Simulation summary

Substitutional Ag on the Zn site (Ag_{Zn}) in tetragonal CaCu₂Zn₂ (I4/mmm) (1 in 10) was studied in HSE06, where its energy of substitution equals 0.2 eV.

Within PBEsol, substitutional Pb on the Ge site (Pb_{Ge}) (site 2 of 2) in rhombohedral Ge₂Si₅C₅Sn₂ (R3m) (1 in 6) (remark: doubtful: it relaxed to a cell whose proportions differ from the given one's by over 8%) is found to have a density of states within about 0.4 eV of the Fermi energy of 0.177 states/eV per atom.

Substitutional Li on the Ag site (Li_{Ag}) in cubic Nb₆PtAg (Pm-3) (1 in 4) was studied in LDA (remark: doubtful: it includes the strain energy of another functional's geometry), where its energy of substitution equals 0.5 eV.

Within r2SCAN, tetragonal Ti₄In₂C (I4₁/amd) is found to have a unit-cell parameter a of 4.203 Å, a c-axis lattice parameter of 25.83 Å, a ρ of 6.306 g/cm^3, a mean nearest-neighbour distance of 2.346 Å and a shortest interatomic distance of 2.102 Å.

Within HSE06, tetragonal Cu₂InAlTe₄ (I-4) is found to have a calculated largest gap near EF of 1.598 eV and a calculated HOMO-LUMO energy gap ΔEHL of 1.598 eV.

Within PBEsol, a (001) slab of monoclinic ScSeS (C2/m) (5.0 Å film) is found to have a surface energy per unit area of 0.3 J/m².

Within WC, a neutral O vacancy (V_{O}) (2-fold site) in a sheet of HfMo₂O₈ (33-atom cell) is found to have a CBM depth below vacuum of 5.4 eV.

Pb substituting for Ga (next to 2 N) in Ga3NAs2 (C2221) (1 in 12) was studied in PBEsol (remark: doubtful: it relaxed to a cell whose proportions differ from the given one's by over 8%), where its energy of substitution equals 1.9 eV.

Within HSE06, substitutional Cl on the Se site (Cl_{Se}) in zinc blende MgSe (1 in 27) is found to have a calculated largest gap near EF of 3.443 eV and a calculated HOMO-LUMO energy gap ΔEHL of 0.000 eV. In experiments on undoped MgSe (zinc blende, F-43m), the band gap is 4.05 eV (300 K).

Within vdW-DF3-opt2, monoclinic Sc₄BiSbS₂ (C2/c) is found to have a formation energy of -1.4 eV/atom.

Within PBEsol, the neutral B interstitial (Bᵢ) in tetragonal IrRh (P4/mmm) (32-atom cell) is found to have a density of states within about 0.4 eV of the Fermi energy of 1.121 states/eV per atom.

Within rev-vdW-DF2, C substituting for N (5-fold site) in Mg3N2 (P63/mmc) (1 in 28) is found to have a net spin magnetic moment per cell of 1.004 μ_B and a maximum site-projected spin moment of 0.314 μ_B.